First-principles data

## Si, defect pair of In at a substitutional site and Au at a substitutional site, charge -1, spin 1/2, about Cs symmetry, nucleus: Au with 3 Si at 2.35 to 2.39 Å and 1 In at 2.74 Å, part of the defect, 2.38 Å from the atom with the most spin
PBEsol on HSE06 geometries results
N↑ − N↓ in the atom's Voronoi cell: 0.139 electrons